Simulation summary

crystal  symmetry  system  expt.  functional  electron affinity χ [eV]
Hf3ZrSSe7  Cm  sheet, 2 layers  -  PW91  5.23
ordered Ge$_{0.5}$Si$_{0.5}$O$_{2}$(110) surface  No. 109  4.4-Å-thick slab  -  HSE06@PBE  5.23
Sb$_{2}$Se$_{3}$  No. 62  2D slab, 3-layer-thick film  Sb2Se3 (Pnma): electron affinity 4.15 eV  HSE06@PBE  4.02
hexagonal GaTe  P63/mmc  sheet, 1 layer  -  PBEsol+D3(BJ)  3.59
Ga$_{2}$AlN$_{3}$(11$\bar{2}$0) surface  No. 156  6.3-Å-thick slab  -  PBE0@PBE  3.21
alpha-KBH$_{4}$(110) surface  No. 216  11.9-Å-thick slab  -  PBE  1.21
ordered InTe$_{0.5}$S$_{0.5}$(100) surface  No. 31  4.2-Å-thick slab  -  RPBE  4.18
Ta$_{2}$O$_{5}$(010) surface  No. 65  13.0-Å-thick slab  Ta2O5 (phase not stated): electron affinity 3.3 eV  PBE  4.83
2H-SnS$_{2}$  No. 164  2D slab, 1L  SnS2 (P-3m1): electron affinity 4.16 eV (single crystal, 300 K, slight surface contamination, possible band bending, XPS and IPES)  PBE0@PBE  4.60
θ-Al$_{2}$O$_{3}$(100) surface  -  11.5-Å-thick slab  Al2O3 (amorphous): electron affinity 3 eV  PBE+D3  2.55
TaVO$_{5}$(010) surface  No. 11  9.3-Å-thick slab  -  PBEsol  5.29
ScSbTe$_{3}$  -  2D slab  -  revTPSS  4.81